Computed values

formula & case & functional & remark & shortest bond length between an Se atom of the adsorbate and an Cu atom of the surface [Å] & largest Se-Si bond length change, adsorbed minus free molecule [Å] & largest Si-C bond length change, adsorbed minus free molecule [Å] \\
\hline
Se(SiMe3)2 adsorbed on bare Cu(111) & 0.67 intact molecules per nm² & r2SCAN+rVV10 & at best metastable, as a reacted form is lower in r2SCAN+rVV10 & 2.56 & 0.059 & -0.010 \\